Computed values

Compound  Space group  System  Theory  Remark  Specific surface energy [J/m2]
Mg3Ir2Cu  Cmmm  (100) surface, 4.3 Å film  DFT-LDA  doubtful: it includes the strain energy of another functional's geometry  1.62
BiKSe2  R3m  (11-20) facet, 4.2 Å thin film  PBEsol+D3(BJ)  doubtful: it includes the strain energy of another functional's geometry  0.55
Ba3Pd7In2  C2/m  (100) surface, 9.4 Å film  PET-MAD-S 1.6 (machine-learned potential)  -  0.89
Pd4PtRh  C2/m  (001) facet, 12.6 Å thin film  r²SCAN+SOC  doubtful: it includes the strain energy of another functional's geometry  2.19
NiLaGe  P4/nmm  (100) facet, 6.3 Å thin film  MACE-MPA-0 (machine-learned potential)  -  0.89
ScMgS2  R-3m  (11-20) facet, 9.0 Å thin film  r2SCAN meta-GGA  -  1.06
SrIrCoB2  I-4m2  (100) surface, 3.7 Å film  HSE12s  doubtful: it includes the strain energy of another functional's geometry  1.97
Ba2CdSb2  Cmc21  (100) surface, 9.7 Å film  r2SCAN meta-GGA  -  0.67
PtIr5  P4/mmm  (110) facet, 3.8 Å thin film  r²SCAN+SOC  -  2.85
Ag2TeO3  P21/c  (001) facet, 3.6 Å thin film  MACE-MPA-0+D3(BJ) (machine-learned potential)  -  0.48
fluorite-type PtSn2  Fm-3m  (110) surface, 4.6 Å film  DFT-LDA  doubtful: it includes the strain energy of another functional's geometry  0.92
VP4  C2/m  (001) surface, 14.6 Å film  r²SCAN+rVV10  doubtful: it includes the strain energy of another functional's geometry  1.65
MnN  I4/m  (110) facet, 5.3 Å thin film  HSE12  doubtful: it includes the strain energy of another functional's geometry  0.79
Bi4Ga4CdS  R3m  (010) facet, 8.9 Å thin film  r²SCAN+D4  -  0.44
GaRbPH  P3m1  (11-20) facet, 3.9 Å thin film  HSE06 hybrid DFT  -  0.35
Zn2Ag3Sc  P63/mmc  (10-10) facet, 3.9 Å thin film  r²SCAN+D3(BJ)-ATM  -  1.33
NiTa4P  P4/mcc  (101) facet, 7.6 Å thin film  DFT (PBEsol)  -  2.78
Ni4Co  I4/m  (110) facet, 11.6 Å thin film  MACE-MPA-0 (machine-learned potential)  -  2.86
CaRbBrI2  P21/m  (010) facet, 9.2 Å thin film  HSE06 hybrid DFT  -  0.16
MgSO4  I-4  (100) facet, 13.1 Å thin film  MS-PBEl  doubtful: it includes the strain energy of another functional's geometry  0.42
GaPt2Mg4Ge  P-6m2  (11-20) facet, 4.4 Å thin film  r2SCAN meta-GGA  -  1.11
Sr3As2  Immm  (010) facet, 6.0 Å thin film  r2SCAN meta-GGA  -  0.43
MgLa3Zn4  R-3m  (10-10) surface, 7.3 Å film  PET-OMat-S (machine-learned potential)  -  0.81
CuAl2-type NiTa2  -  (100) facet, 6.2 Å thin film  HSE06 hybrid DFT  doubtful: it includes the strain energy of another functional's geometry  2.96
AuPd8  I4/mmm  (100) facet, 16.5 Å thin film  PET-MAD-S 1.6 (machine-learned potential)  -  1.76
CuAuV4C2  P-6m2  (11-20) facet, 4.3 Å thin film  r2SCAN meta-GGA  -  2.50
PdLa3  Cmcm  (110) facet, 3.7 Å thin film  r²SCAN+SOC  -  0.90
Zr3YC2S2  P3m1  (11-20) facet, 6.9 Å thin film  HSE06 hybrid DFT  doubtful: it includes the strain energy of another functional's geometry  2.09
antifluorite Li2S  Fm-3m  (110) facet, 12.0 Å thin film  DFT (PBEsol)  -  0.57
Al2Ag2Co  R3m  (11-20) facet, 4.2 Å thin film  MACE-MPA-0 (machine-learned potential)  -  1.04
CaAuSb  P63mc  (11-20) surface, 4.6 Å film  PET-MAD-S 1.6 (machine-learned potential)  doubtful  0.77
Rh2Mg2Si  P4/mbm  (100) facet, 6.1 Å thin film  r2SCAN meta-GGA  -  1.92